Computed values

With r2SCAN meta-GGA, we obtain for HfCoNiSn (#216) a modulus of rigidity (G) of 72.9 GPa, an E-modulus of 190 GPa, a ν of 0.30, a density ρ of 11.3 g/cc, a bulk modulus (K) of 160 GPa and an AU of 0.44.
Calculations on CrRh6Ga (#123) with r2SCAN meta-GGA yield a modulus of rigidity (G) of 118 GPa, an E-modulus of 304 GPa, a ν of 0.29, a density ρ of 11.3 g/cc, a bulk modulus (K) of 239 GPa and an AU of 0.56.
With r2SCAN meta-GGA, we obtain for Sr3Cu2O4Cl2 (I4/mmm) a modulus of rigidity (G) of 46.7 GPa, an E-modulus of 115 GPa, a ν of 0.23, a density ρ of 4.95 g/cc, a bulk modulus (K) of 59.0 GPa and an AU of 1.3.
Calculations on Mg4IrIn3 (#123) with r2SCAN meta-GGA yield a modulus of rigidity (G) of 22.5 GPa, an E-modulus of 59.8 GPa, a ν of 0.33, a density ρ of 6.40 g/cc, a bulk modulus (K) of 56.5 GPa and an AU of 1.4.